Computed values

| Compound | System | Functional | Remark | Result |
|---|---|---|---|---|
| hydroxylated monoclinic HfO₂(1̄11) with terminal and bridging OH densities of 2.3 and 2.3 nm⁻² respectively | band of the antisymmetric deformation of CH3 bonded to C (4 modes per cell) at the reacting site after the step O-H* + AlEt3 → O-AlEt2* + C2H6, computational cell 1.3 nm² in area | rev-vdW-DF2 | not checked against measurements; the product may have lower forms | integrated IR absorption intensity per cell, polarised along the surface normal 5.0 km/mol |
| a-InGaZnO₄ surface at a coverage of 6.9 OH/nm² | band of the bend of OH bonded to two Zn (mixed with the bend of OH bonded to Ga; bend of OH bonded to Al and In; the higher in wavenumber of 2 such; one mode per cell) at the reacting site before the step O-H* + O-AlCl2* → (O)2AlCl* + HCl (earlier: AlCl3 monomer binds at O-H and loses Cl as HCl), computational cell 1.2 nm² in area | r2SCAN+rVV10 | not checked against measurements; one small patch, and a learned potential made the glass; other bonds also changed, which the equation doesn't show | integrated IR absorption intensity per cell, polarised along the surface normal 3.1 km/mol |
| OH-terminated α-cristobalite SiO₂(101) with 4.9 single Si-OH groups per nm² | band of the Zr-N stretch of N bonded to two C and Zr (mixed with the rock of CH3 bonded to N; the higher in wavenumber of 2 such; one mode per cell) at the reacting site after the step O-SiMe3* + ZrCp(NMe2)3 → O-Zr(C5H5)(NMe2)2* + SiMe3(NMe2) (earlier: SiMe3(NMe2) binds at O-H and loses NMe2 as HNMe2), computational cell 1.6 nm² in area | rev-vdW-DF2 | not checked against measurements; the product may have lower forms | integrated IR absorption intensity per cell, polarised along the surface normal 0.4 km/mol |
| Mo(110)-(2×1)-O surface, 0.5 ML O in threefold hollows | band of the rock of CH3 bonded to N (the highest in wavenumber of 4 such; one mode per cell) at the reacting site after the step SiMe3(NMe2) → SiMe3* + NMe2*, computational cell 1.1 nm² in area | rev-vdW-DF2 | not checked against measurements; the product may have lower forms | integrated IR absorption intensity per cell, polarised along the surface normal 1.8 km/mol |
| bare Ir(111) | band of the C-C stretch of CH bonded to two C and Ru (mixed with the bend of CH bonded to two C and Ru; the lower in wavenumber of 2 such; 5 modes per cell) at the reacting site after the step Ru(EtCp)2 → C14H17Ru* + H* (Ru(EtCp)2 dissociates at a C-H bond of an ethyl's CH3), 1.0 nm² cell | PBEsol | not checked against measurements; the product may have lower forms | integrated IR absorption intensity per cell, polarised along the surface normal 0.1 km/mol |
| otherwise H-covered Si(110) | band of the Si-H stretch of SiH bonded to two Cl and Ge (one mode per cell) at the reacting site after the step SiHCl3(g) → SiHCl2* + Cl* (at two bonded surface atoms (bare Ge and bare Ge)), 1.3 nm² cell | r2SCAN+rVV10 | not checked against measurements; the product may have lower forms | integrated IR absorption intensity per cell, polarised along the surface normal 0.0 km/mol |
| β-Si₃N₄(0001) with 6.0 NH₂/nm² and 6.0 NH/nm² | band of the C-C stretch of CH bonded to two C and Ru (mixed with the bend of CH bonded to two C and Ru; the higher in wavenumber of 2 such; 2 modes per cell) at the reacting site after the step N-H* + RuCp2 → N-Ru(C5H5)* + CpH, computational cell 1.5 nm² in area | rev-vdW-DF2 | not checked against measurements; the product may have lower forms | integrated IR absorption intensity per cell, polarised along the surface normal 1.0 km/mol |
| bare α-Al₂O₃(0001) slab | band of the umbrella of CH3 bonded to N (3 modes per cell) at the reacting site after the step SiMe2(NMe2)2 → SiMe2(NMe2)* + NMe2*, computational cell 1.4 nm² in area | PBEsol | not checked against measurements; other bonds also changed, which the equation doesn't show; the product may have lower forms; rough, from few k-points | IR intensity per cell summed over both in-plane directions 11 km/mol |
| H-terminated Si₀.₅Ge₀.₅(100)-(2×1) (one H per dimer atom) | band of the bend of GeH bonded to Ge and two Si (2 modes per cell) at the reacting site before the step Si-H* + Hf(NMe2)4 → Si-Hf(NMe2)3* + HNMe2, computational cell 1.2 nm² in area | PBEsol | not checked against measurements; one random arrangement of the alloy | integrated IR absorption intensity per cell, polarised along the surface normal 0.4 km/mol |
| hydroxylated hexagonal La₂O₃(0001) surface with 10.0 OH/nm² | band of the bend of OH bonded to three La (the 3rd highest in wavenumber of 3 such; 2 modes per cell) at the reacting site before the step O-HfCl3* + H2O → O-HfCl2(OH)* + HCl (earlier: HfCl4 binds at O-H and loses Cl as HCl), computational cell 1.2 nm² in area | PBEsol | not checked against measurements; one of several forms of this termination; less sure, as it couples to atoms that were held; rough, from few k-points | IR intensity per cell summed over both in-plane directions 240 km/mol |
| Ge(100)-(2×1) surface made up of H–Ge–Ge–SH dimers with all SH groups on one side of the row | band of the torsion of SH bonded to Ge (one mode per cell), computational cell 1.3 nm² in area | r2SCAN+rVV10 | not checked against measurements | integrated IR absorption intensity per cell, polarised along the surface normal 0.3 km/mol |
| hydroxylated anatase TiO2(001), with 4.7 terminal OH per nm² | band of the O-H stretch of hydrogen-bonded OH bonded to Ti (the higher in wavenumber of 2 such; one mode per cell), 1.3 nm² cell | PBEsol | not checked against measurements; the real surface's full reconstruction is left out | integrated IR absorption intensity per cell, polarised along the surface normal 11 km/mol |
| clean Si0.25Ge0.75(001)-2×1 | band of the Si-C stretch of CH3 bonded to Si (mixed with the wag of SiH2 bonded to C and Si; one mode per cell) at the reacting site after the step SiH3CH3(g) → SiH2CH3* + H* (at the two atoms of one dimer (bare Si and bare Si)), 2.5 nm² cell | PBEsol | not checked against measurements; the product may have lower forms | integrated IR absorption intensity per cell, polarised along the surface normal 9.0 km/mol |
| hydroxylated monoclinic ZrO₂(1̄11) (bridging OH density 4.5 nm⁻²) | band of the bend of OH bonded to Hf and Zr (mixed with the Hf-O stretch of OH bonded to Hf and Zr; the lower in wavenumber of 2 such; one mode per cell) at the reacting site after the step O-H* + HfCl4 → O-HfCl3* + HCl, computational cell 1.3 nm² in area | PBEsol | not checked against measurements; the product may have lower forms | integrated IR absorption intensity per cell, polarised along the surface normal 28 km/mol |
| pristine Ru(0001) slab | band of the symmetric C-H stretch of CH2 bonded to C and Zn (one mode per cell) at the reacting site before the step ZnEt* → Zn* + Et* (earlier: ZnEt2 dissociates at its bond to Et), computational cell 1.0 nm² in area | rev-vdW-DF2 | not checked against measurements | integrated IR absorption intensity per cell, polarised along the surface normal 4.1 km/mol |